| Compound | Symmetry | Case | Method | Remark | Result |
|---|---|---|---|---|---|
| BaSI | C2/m | (010) surface, 12.7 Å film | HSEsol+SOC | - | theoretical band-gap energy 2.60 eV |
| SrCuInS3 | P2_1/m, monoclinic | (010)-oriented surface, t_film = 7.8 Å | HISS | - | electron affinity χ 2.92 eV |
| WGeAs | C2/m | (010) surface, 8.1 Å film | r²SCAN | - | average nearest-neighbor distance 2.529 Å; film thickness measured between the outermost atomic centers 6.855 Å; shortest interatomic distance d_min 2.444 Å |
| Zn4Sb3PI4 | Cm, monoclinic | - | r2SCAN+D3(BJ) | doubtful: it includes the strain energy of another functional's geometry | E_f -0.49 eV per atom |
| FrTl2Cl3 | I4/mmm, tetragonal | (100)-oriented surface, t_film = 9.4 Å | rev-vdW-DF2 | doubtful: it includes the strain energy of another functional's geometry | surface energy γ 0.20 J m-2 |
| β-zirconium monosilicide | Cmcm, orthorhombic | aluminum replacing silicon (Al_Si), substitution level 1/12 | LDA | - | near-Fermi-level density of states (DOS, window half-width ≈ 0.4 eV) 0.329 states/eV per atom |
| Zr2WVC4 | R3m, rhombohedral | (11-20)-oriented surface, t_film = 4.7 Å | GGA-PBEsol | - | near-Fermi-level density of states (DOS, window half-width ≈ 0.2 eV) 0.543 states/eV per atom |
| ordered Mg0.6Cd0.2Zn0.2S0.6Se0.4 | Cm, monoclinic | - | LDA | doubtful: it includes the strain energy of another functional's geometry | E_f -1.06 eV per atom |
| Ta2V3Ni | R-3m, rhombohedral | - | GGA-PBEsol | - | near-Fermi-level density of states (DOS, window half-width ≈ 0.4 eV) 1.124 states/eV per atom |
| Ca4NiO6 | R-3c | Pd substituting for Ni, 1 in 4 | HISS | - | theoretical largest spacing between adjacent energy levels near the Fermi level 3.685 eV; theoretical E_gap (HOMO-LUMO) 3.685 eV |
| LaZr2Sn | Cmcm | (001) surface, 4.4 Å film | AM05 | - | WF 2.56 eV |
| Y3Ni2Si2 | Immm, orthorhombic | (100)-oriented surface, t_film = 10.0 Å | r²SCAN | - | average nearest-neighbor distance 2.527 Å; film thickness measured between the outermost atomic centers 8.011 Å; shortest interatomic distance d_min 2.233 Å |